DFT results

We ran r2SCAN+rVV10 on an isolated slab with 8 metal-atom layers built from bulk ferroelectric Pca21 ZrO2 in the (011) orientation (polar axis c, with 3 HF taken up on each face per 38 Å² cell) (remark: not checked against measurements) and found that its mean bond length of F bound to 1 cation (at the polarization's positive face) is 2.01 Å, its mean Bader charge of F bound to 1 cation (at the polarization's positive face) is -0.75 e, its mean bond length of F bound to 2 cations (at the polarization's positive face) is 2.17 Å, its mean Bader charge of F bound to 2 cations (at the polarization's positive face) is -0.80 e, its mean bond length of O bound to 3 cations (at the polarization's positive face) is 2.09 Å and its mean Bader charge of O bound to 3 cations (at the polarization's positive face) is -1.30 e.
We ran r2SCAN+rVV10 on a free-standing (110) film of 8 cation layers cut from monoclinic (P21/c) Hf0.5Zr0.5O2 (Hf and Zr in alternate planes, with 3 × (O replaced by 2 F) on each face per 38 Å² cell) (remark: not checked against measurements) and found that its mean bond length of F bound to 1 cation (at the face with the higher vacuum level) is 1.88 Å, its mean Bader charge of F bound to 1 cation (at the face with the higher vacuum level) is -0.65 e, its mean bond length of F bound to 2 cations (at the face with the higher vacuum level) is 2.15 Å, its mean Bader charge of F bound to 2 cations (at the face with the higher vacuum level) is -0.75 e, its mean bond length of O bound to 3 cations (at the face with the higher vacuum level) is 2.08 Å and its mean Bader charge of O bound to 3 cations (at the face with the higher vacuum level) is -1.28 e.